Computed values

MACE-MPA-0 (machine-learned potential) run on BaSrPb2O6 (barium strontium lead oxide) (space group P4/mmm) (remark: without LO-TO splitting) finished: highest-frequency Γ mode without LO–TO splitting = 615 cm-1